Simulation summary

Crystal, Space group, Functional, Direct absorption onset at α = 1 μm⁻¹ [eV], Theoretical absorption onset relative to the band gap [eV], Direct absorption onset at α = 10 μm⁻¹ [eV], Optical absorption coefficient for vertical transitions at a wavelength of 589 nm [per μm], Ideal solar cell efficiency for a 0.5 μm thick absorber with direct absorption only [%]
RaCoCl4, I41/amd, r2SCAN+U+rVV10 shifted to the HSE06 gap, 4.81, 0.03, 4.90, 0.00, 0.0